First-principles data

Within r2SCAN, TbErCF2 (P3m1) is found to have an electron effective mass of 0.55 m_e.
K₃Ho₂TmSe₆ (C2/m) was studied in r2SCAN+rVV10, where its electron effective mass equals 0.51 m_e.
C₁₆H₁₃BrO (P-1) was studied in r2SCAN+rVV10, where its electron effective mass equals 9.60 m_e.
Within r2SCAN, Hf2Pt2AlSb (I-42d) is found to have an electron effective mass of 0.80 m_e.
Within r2SCAN, Cs₂SrV₄O₁₂ (P4/mmm) is found to have an electron effective mass of 3.30 m_e.
hulsite (Fe₃O₂(BO₃)) was studied in r2SCAN+U, where its electron effective mass equals 1.80 m_e.
Within r2SCAN+rVV10, Sr₂SnS₃ (Immm) is found to have an electron effective mass of 0.22 m_e.
Na₃Sc₃PuS₈ (R-3m) was studied in r2SCAN, where its electron effective mass equals 7.50 m_e.
Sr₂CrO₃Cl (P4/nmm) was studied in r2SCAN+U, where its electron effective mass equals 4.80 m_e.
Within r2SCAN, Ca₅Al₂Si₃O₁₄ (C2/c) is found to have an electron effective mass of 0.56 m_e.
MgV3O7 (Pnma) was studied in r2SCAN+U, where its electron effective mass equals 22.00 m_e.
Within r2SCAN+U, PdCrF₆ (R-3) is found to have an electron effective mass of 6.10 m_e.
Within r2SCAN+rVV10, Ag₂GaAsSe₄ (I-4) is found to have an electron effective mass of 0.58 m_e.
ZnGeO₃ (Amm2) was studied in r2SCAN, where its electron effective mass equals 0.34 m_e.
Within r2SCAN, CsSrIrH₆ (P312) is found to have an electron effective mass of 0.67 m_e.
Cr3B7O13F (F-43c) was studied in r2SCAN+U, where its electron effective mass equals 35.00 m_e.